First-principles data

Compound  System  Theory  Remark  Result
the reaction N2O* → N2* + O* on Ir(111) precovered with 1.9 hfac per nm²  1.61 nm² cell, hfac: hexafluoroacetylacetonate  RPBE//rev-vdW-DF2  the top lies below the separated reactants or products  reverse activation energy relative to the separately adsorbed products 2.14 eV; transition-state energy relative to the gas-phase reactant 0.62 eV
dissociation of adsorbed H2O to adsorbed OH and H on Mo(110) with 2.3 preadsorbed acetylacetonate ligands per nm²  1.75 nm² cell, acac: acetylacetonate  optB88-vdW//rev-vdW-DF2  the same calculation in rev-vdW-DF2 missed its lab check on clean surfaces' barriers; the layer rearranges into a lower form than its reference; the layer has a lower arrangement that the search missed; the barrier may be too high, as the path starts above the reactants' lowest state  reverse activation energy relative to the separately adsorbed products 1.81 eV